First-principles data

[HSE06+D3(BJ)] VZrSe4 in P2/m, As on the Se site (next to 1 V and 2 Zr), with 6.25% arsenic: net spin moment of the cell = 4.192 μB, largest spin moment on one atom = 1.730 μB
[PBEsol] CrGaF4 in C2/c, Sn substituting for Ga, 1 in 6: net spin moment of the cell = 19 μB, largest spin moment on one atom = 2.649 μB
[PBEsol] distrontium stannate in P42/ncm, Mn on the Sn site, site fraction 1/4: net spin moment of the cell = 3 μB, largest spin moment on one atom = 2.506 μB
[AK13] IrNiSr3O6 in R-3c, neutral Ir self-interstitial, 44 atoms per supercell: net spin moment of the cell = 11 μB, largest spin moment on one atom = 1.602 μB